{"formula": "RhSn₂", "sg": "Fm-3m, no. 225", "xc": "rev-vdW-DF2", "formation energy [eV/atom]": -0.24}